At the HSE06 on r2SCAN geometries level, an In atom (neighbours O at 2.11, 2.14, 2.16, 2.26, 2.27 and 2.35 Å; nearest metal Zn at 3.00 Å; 5.82 Å from the defect) at an O vacancy holding one H (charge 0; as H on metal; the missing O was bonded to 1 Ga and 2 Zn; nearest metals Zn at 1.6 Å, Zn at 1.8 Å, Ga at 2.2 Å, Zn at 3.3 Å and Ga at 3.3 Å) in low-density a-InGaZnO4 model with ρ = 5.53 g·cm⁻³ (remark: not checked against measurements; a learned potential made the glass; this method's Ga and In couplings were 30 to 70% too small in two measured radicals; the isotropic part lacks core polarization; this form is never the stable one in HSE06) shows an isotropic hyperfine interaction with the indium-115 nucleus of 40.4 MHz, a smallest-magnitude principal value of the ¹¹⁵In hyperfine tensor of 38.7 MHz, a ¹¹⁵In HFCC (intermediate-magnitude principal component) of 38.8 MHz and a ¹¹⁵In A-tensor principal value (largest by absolute value) of 43.8 MHz. According to HSE06 on r2SCAN+rVV10 geometries, layered hexagonal (held flat) ZnO with Y on 8.33% of the cation sites and compensating vacancies on 4.17% of the cation sites (stress-free, one quasi-random Zn42Y4O48 cell) (remark: not checked against measurements) has an E − Ewz of 122.3 meV per formula unit. At the PBE0-D3(BJ)//ωB97X-D3(BJ) level, the reactant complex of the gas-phase protolysis YCl3 + HCOOH → Y(HCOO)Cl2 + HCl (singlet) (remark: not checked against measurements) shows a H − H(separated reactants) at 298 K of -150.5 kJ/mol. According to r2SCAN+rVV10, the band of the symmetric Si-C stretch of CH3 bonded to Si (one mode per cell) at the reacting site after the step O-H* + SiMe3(NMe2) → O-SiMe3* + HNMe2 on hydroxylated bixbyite Y2O3(111) slab carrying 3.1 bridge-bonded OH per nm² (simulation cell of 1.9 nm²) (remark: not checked against measurements; the product may have lower forms) has an IR intensity per cell with the field normal to the surface of 0.2 km/mol.